With rev-vdW-DF2, we obtain for the reaction PF2* → PF* + F* on Si-terminated tetragonal MoSi2(112) a TS P···F distance (bond cleavage) of 1.76 Å, an abs(ν_imag) at the TS, rigid slab of 115 1/cm, a net Bader charge of the adsorbate at the transition state of -0.49 e and a ZPE correction to the forward barrier of -0.03 eV. With rev-vdW-DF2, we obtain for the reaction PF3* → PF2* + F* on Si-terminated MnP-type RhSi(011) (axes b < a < c) a TS P···F distance (bond cleavage) of 1.81 Å, an abs(ν_imag) at the TS, rigid slab of 129 1/cm, a net Bader charge of the adsorbate at the transition state of -0.30 e and a ZPE correction to the forward barrier of -0.04 eV. With rev-vdW-DF2, we obtain for the reaction PF2* → PF* + F* on Ru/Si-terminated CsCl-type RuSi(110) a TS P···F distance (bond cleavage) of 2.03 Å, an abs(ν_imag) at the TS, rigid slab of 165 1/cm, a net Bader charge of the adsorbate at the transition state of -0.60 e and a ZPE correction to the forward barrier of -0.04 eV.